First-principles data

C$_3$H$_6$Cl$_6$Si$_3$ (space group P-1) by rVV10 -> hole conductivity effective mass (directional harmonic mean) 2.700 m_0